First-principles data

r²SCAN+rVV10 predicts that amorphous Nb51Ti27La22 oxide (remark: a learned potential made the glass) has a harmonic specific heat at 500 K of 0.557 J/g·K and a harmonic specific heat at 600 K of 0.576 J/g·K. r²SCAN+rVV10 gives amorphous Hf64Al29Zr7 oxide (remark: a learned potential made the glass) a harmonic specific heat at 500 K of 0.395 J/g·K and a harmonic specific heat at 600 K of 0.410 J/g·K. r²SCAN+rVV10 predicts that SnGeTeSe glass (atomic ratio Sn:Ge:Te:Se = 13:48:23:16) (remark: a learned potential made the glass) has a harmonic specific heat at 100 K of 0.200 J/g·K, a harmonic specific heat at 150 K of 0.232 J/g·K, a harmonic specific heat at 200 K of 0.247 J/g·K, a harmonic specific heat at 250 K of 0.255 J/g·K, a harmonic specific heat at 300 K of 0.259 J/g·K and a harmonic specific heat at 400 K of 0.264 J/g·K. r²SCAN+rVV10 predicts that amorphous Si48B29H23 at 2.258 g/cm³ (remark: a learned potential made the glass) has a harmonic specific heat at 100 K of 0.291 J/g·K, a harmonic specific heat at 150 K of 0.469 J/g·K, a harmonic specific heat at 200 K of 0.627 J/g·K, a harmonic specific heat at 250 K of 0.761 J/g·K, a harmonic specific heat at 300 K of 0.870 J/g·K and a harmonic specific heat at 400 K of 1.03 J/g·K. r²SCAN+rVV10 gives Pb₁₇Nb₁₀.₂Zr₇.₆Bi₃O₆₂.₂ glass (remark: a learned potential made the glass; the cells have voids) a harmonic specific heat at 100 K of 0.153 J/g·K, a harmonic specific heat at 150 K of 0.207 J/g·K, a harmonic specific heat at 200 K of 0.247 J/g·K, a harmonic specific heat at 250 K of 0.275 J/g·K, a harmonic specific heat at 300 K of 0.296 J/g·K and a harmonic specific heat at 400 K of 0.322 J/g·K. r²SCAN+rVV10 predicts that amorphous Hf58Sc23Si14Al5 oxynitride with 50% N (remark: a learned potential made the glass) has a harmonic specific heat at 500 K of 0.382 J/g·K and a harmonic specific heat at 600 K of 0.398 J/g·K. r²SCAN gives glassy ZrIrSiB (atomic ratio Zr:Ir:Si:B = 56:14:5:25) (remark: a learned potential made the glass) a harmonic specific heat at 500 K of 0.287 J/g·K and a harmonic specific heat at 600 K of 0.292 J/g·K. r²SCAN+rVV10 predicts that amorphous Zn66In34 oxide (remark: a learned potential made the glass) has a harmonic specific heat at 100 K of 0.207 J/g·K, a harmonic specific heat at 150 K of 0.292 J/g·K, a harmonic specific heat at 200 K of 0.356 J/g·K, a harmonic specific heat at 250 K of 0.401 J/g·K, a harmonic specific heat at 300 K of 0.433 J/g·K and a harmonic specific heat at 400 K of 0.472 J/g·K. r²SCAN+rVV10 predicts that Sn₂₆.₅In₅.₇Zn₃.₂O₆₄.₇ glass (remark: a learned potential made the glass) has a harmonic specific heat at 500 K of 0.443 J/g·K and a harmonic specific heat at 600 K of 0.458 J/g·K. r²SCAN+rVV10 gives SnSbTe glass (atomic ratio Sn:Sb:Te = 13:8:79) (remark: a learned potential made the glass) a harmonic specific heat at 500 K of 0.197 J/g·K and a harmonic specific heat at 600 K of 0.197 J/g·K. r²SCAN+rVV10 gives Si₁₈.₂B₈Y₆.₅Al₃.₆O₆₃.₆ glass (remark: a learned potential made the glass) a harmonic specific heat at 100 K of 0.254 J/g·K, a harmonic specific heat at 150 K of 0.387 J/g·K, a harmonic specific heat at 200 K of 0.497 J/g·K, a harmonic specific heat at 250 K of 0.589 J/g·K, a harmonic specific heat at 300 K of 0.665 J/g·K and a harmonic specific heat at 400 K of 0.780 J/g·K. r²SCAN+rVV10 gives amorphous Si88P12 oxide (remark: a learned potential made the glass) a harmonic specific heat at 500 K of 0.966 J/g·K and a harmonic specific heat at 600 K of 1.03 J/g·K.